polar orthorhombic (Pca21) ZrO2 with Ce on 6.25% of the cation sites, (001) film at 0% biaxial strain, one quasi-random Zr30Ce2O64 cell, uniform polarization reversal through the tetragonal structure by HSE06 on r2SCAN+rVV10 geometries → calculated energy band gap (at the transition state) 4.16 eV
an O vacancy near the interface of orthorhombic Hf0.5Zr0.5O2(100) on amorphous Al2O3, 0.0 Å into the amorphous Al2O3 from interface 1, total charge 0, reaction: among the atoms of the O vacancy + H2, a step that breaks Al-H and Al-H and forms Zr-H and Hf-H by RPBE + transition-state theory with a kT/h prefactor (remark: one path at one site in one model; a more direct path may be much lower; a higher saddle may be missing; more than one step, with one saddle converged; the products have a lower arrangement; not checked against measurements) → zero-point-corrected log10 of the reverse reaction rate in s⁻¹ at 125 °C 2.9, zero-point-corrected log10 of the reverse reaction rate in s⁻¹ at 400 °C 7.2
c-In2O3, Mg_{In}-v_{O} pair, charge +1, on the In site with 6 O at 2.13 to 2.23 Å, atom: O with 1 Mg at 2.10 Å and 3 In at 2.11 to 2.27 Å, 2.1 Å from the defect by PBEsol ΔSCF on r2SCAN geometries (remark: such values missed their lab check) → EB(O 1s) − EB(O 1s, perfect crystal) 0.34 eV
monoclinic ZrO2 (space group P2_1/c), point defect Ga_{Zr}, Δμi = 0 for all elements, relative to the elemental phases by rev-vdW-DF2 with HSE06 band edges (remark: not checked against measurements) → defect formation energy with EF halfway between the VBM and CBM 6.08 eV, lowest-formation-energy charge state at midgap -1 e
hexagonal ZnO (space group P6_3mc), wurtzite phase, under pure shear stress on the (0001) plane in the [2-1-10] direction by r²SCAN → small-strain shear modulus 39 GPa
free-standing α-Al2O3 in the corundum structure (R-3c, (11-20) slab, thickness = 6 cation layers), indexing cell 4.8 × 4.8 × 13.0 Å, biaxial strain: +2%, adsorbates: none by r2SCAN+rVV10 (remark: not checked against measurements) → mean effective coordination number CN_eff for cation plane 1 from the top surface and its counterpart from the bottom surface 4.4, mean effective coordination number CN_eff for cation plane 2 from the top surface and its counterpart from the bottom surface 5.8, mean effective coordination number CN_eff for cation plane 3 from the top surface and its counterpart from the bottom surface 5.8
Ni(EtCp)2 adsorbed on Al/Ni-terminated NiAl(110) by rev-vdW-DF2 → ΔZPE_ads 0.02 eV, adsorbate net charge from Bader charge analysis 0.19 e, ΔΦ_ads at an area of 1.64 nm² per adsorbate -1.10 eV, maximum harmonic vibrational wavenumber of the adsorbate 3154 1/cm
Ru_6 cluster on α-cristobalite SiO2(101) with 4.9 single silanols per nm², lowest-energy non-flat-lying structure by r2SCAN+rVV10 (remark: may include a change of the surface itself) → shortest Ru-Ru distance in the cluster 2.26 angstrom, shortest bond length to surface O 2.17 angstrom, Bader net charge on the supported cluster (positive = electron-deficient) 0.42 e, net Hirshfeld spin moment of the cluster 2.1 Bohr magnetons, binding energy of the cluster to the surface, relative to the free cluster in the same frozen geometry (positive if bound) 2.58 eV
gaseous pyridazine by r2SCAN-D4//ωB97X-D3(BJ) → IE_ad 8.33 eV
amorphous In-Ga mixed oxide with a molar In-to-Ga ratio of 1:5, O atom (bonded to 3 Ga; 3.27 Å from the defect) at interstitial H (charge +1; as a hydroxyl; nearest metals Ga at 2.4 Å, Ga at 2.6 Å, In at 2.7 Å, Ga at 2.9 Å and Ga at 3.6 Å) by HSE06 on r2SCAN geometries (remark: such values missed their lab check; a learned potential made the glass) → ¹⁷O quadrupolar coupling constant C_Q 4.85 MHz
monoclinic HfZrO4 (space group Pc), Ga_{Hf}-N_{O} pair, polar orthorhombic polymorph, (001) planes occupied alternately by hafnium and zirconium, defect of net charge -2 at the oxygen position 2.12 to 2.24 Å from 2 Hf and 2.15 to 2.26 Å from 2 Zr by r²SCAN (remark: such values missed their lab check, which had only other elements) → initial-state shift in Zr 3d core-electron binding energy (ΔCEBE) from its perfect-crystal value, for a single atom 2.6 Å from the defect center -0.68 eV, initial-state shift in Zr 3d core-electron binding energy (ΔCEBE) from its perfect-crystal value, for a single atom 2.8 Å from the defect center -0.51 eV, initial-state shift in Zr 3d core-electron binding energy (ΔCEBE) from its perfect-crystal value, for a single atom 3.8 Å from the defect center -0.45 eV, initial-state shift in Zr 3d core-electron binding energy (ΔCEBE) from its perfect-crystal value, for a single atom 4.0 Å from the defect center -0.43 eV
Si(111) with one H on each top Si atom, etch step (*Si)3SiH + Cl2(g) → (*Si)3SiCl + HCl(g) (Cl2 replacing H), surface area of 1.15 nm² per cell by r2SCAN+rVV10 → d_Si-Cl (new bond, product) 2.09 angstrom
AlSb (space group F-43m), vacancy on Sb's site, charge +3, no free-carrier scattering, 1e20 defects/cm³ by HSE06 (partly with r2SCAN force constants) + T-matrix and Boltzmann transport (remark: the same calculation in r2SCAN missed its lab check on dopants that give free carriers; the defect's scattering is probably a little low; a lower structure may have been missed; this charge state may not be the stable one) → reduction in lattice thermal conductivity at 300 K 80 %, 1/κ_defective − 1/κ_pristine at 300 K 58 m K/kW
neutral Ni atom interacting with a neutral Se atom in vacuum, lowest electronic state found, relative to the separated-atom limit by scalar-relativistic PBE0 (remark: not checked against measurements) → interaction energy at a separation of 2 Å -2.951 eV
neutral Sc atom interacting with a neutral Rb atom in vacuum, lowest electronic state found, relative to the separated-atom limit by scalar-relativistic MP2 (remark: not checked against measurements) → interaction energy at a separation of 1.5 Å 22.63 eV, interaction energy at a separation of 1.6 Å 16.18 eV, interaction energy at a separation of 1.8 Å 8.391 eV, interaction energy at a separation of 2 Å 4.459 eV, interaction energy at a separation of 2.2 Å 2.625 eV, interaction energy at a separation of 2.4 Å 1.715 eV
GaN(0001) covered by 3/4 ML OH + 1/4 ML H2O at Ga atop sites, band of the bend of OH bonded to Ga (the lower in wavenumber of 2 such; 2 modes per cell), in-plane cell area of 1.0 nm² by rev-vdW-DF2 (remark: not checked against measurements; the slab has an unscreened polarization field) → IR intensity per cell with the field normal to the surface 19 km/mol
*CH3NC(CH3)O → *CH3C(O)NCH2 + *H over Ru(0001) by optB88-vdW//rev-vdW-DF2 (remark: the same calculation in rev-vdW-DF2 missed its lab check) → reaction barrier measured from the adsorbed reactant 0.61 eV
glassy InGaZnO4, O atom (bonded to 1 In, 1 Ga and 1 Zn; 3.39 Å from the defect) at interstitial H (charge -1; as a hydroxyl; nearest metals In at 2.6 Å, Zn at 2.6 Å, Ga at 2.7 Å, In at 2.7 Å and In at 2.7 Å) by r²SCAN (remark: not checked against measurements; a learned potential made the glass; metals trap two of the electrons, and in HSE06 such forms are almost never as stable as charge +1; without the cell's charged background, about 0.2 eV higher per unit of positive charge; with the core hole its sign may differ) → initial-state O 1s binding energy relative to the average for oxygen in the defect-free film 0.06 eV, defect-induced initial-state shift in the O 1s binding energy of the same atom -0.12 eV
Al+W co-substituted Hf0.5Zr0.5O2 with the tetragonal P42/nmc structure (cation-site fractions: 6.25% Al, 3.12% W), zero external stress, random alloy modelled by one Zr15Hf14Al2WO64 SQS by r2SCAN+rVV10 (remark: this method missed its lab check; the tetragonal cell is distorted, and is tetragonal only on average; the cell is held, and may deform if free) → mean static dielectric constant at fixed strain 45.2, lowest eigenvalue of the clamped static dielectric tensor 18.7, intermediate principal value of the clamped static dielectric tensor 44.9, highest principal static relative permittivity at constant strain 71.9
the gas-phase reaction Hf(OMe)4(NMe3) → Hf(OMe)4 + NMe3 by a collision-limit estimate on ωB97M-V//PBE0-D3(BJ) (remark: not checked against measurements) → log10(k∞,max/s⁻¹) at 200 °C 9.9, log10(k∞,max/s⁻¹) at 300 °C 11.3, log10(k∞,max/s⁻¹) at 400 °C 12.3
face-centred cubic Rh(111) contact with a 15-atomic-layer rocksalt-structure TiN(111) interlayer, N-terminated, films in order from the bottom, supercell of 9/7/9 surface cells, strained ≤ 1.2% to match, close-packed rows of each film at 19° then 19° to those of the film below, lower and upper leads as twin variants by r²SCAN (remark: an idealized interface) → net sheet charge density of the lower Rh (Bader partitioning) 3.1 e/nm², σ_Bader(TiN) -6.1 e/nm², areal Bader charge density of the top Rh 3.1 e/nm²
a-In-Ga-Zn-O (In:Ga:Zn = 5:1:6) containing an Cl_i defect, at a site where it rests at charge -1 as a chloride ion, with Cl bonded to Zn at 2.42 Å, Ga at 2.69 Å, Zn at 2.75 Å, In at 2.85 Å, Fermi level at the conduction band minimum, against ½Cl2 by DD-PBE0 (remark: a learned potential made the glass; not checked against measurements; one site in one model) → formation energy in charge state -1 -1.19 eV
free-standing pristine monolayer h-BN, at 2% biaxial tension by HSE06+rVV10 on r2SCAN+rVV10 geometries → E_HOMO − E_vac -6.66 eV, energy of the lowest unoccupied state referenced to the vacuum level -1.05 eV
amorphous indium gallium zinc oxide with an atomic ratio of In:Ga:Zn = 2:1:1, O atom (bonded to 1 Ga and 2 Zn; 3.82 Å from the defect) at an O vacancy (charge +2; the missing O was bonded to 3 In; nearest metals In at 2.2 Å, In at 2.5 Å, Ga at 2.7 Å, Zn at 2.7 Å and Zn at 2.8 Å) by LAK on r2SCAN geometries (remark: such values missed their lab check; a learned potential made the glass; includes a lasting rearrangement of the glass) → ¹⁷O quadrupolar coupling constant C_Q 4.45 MHz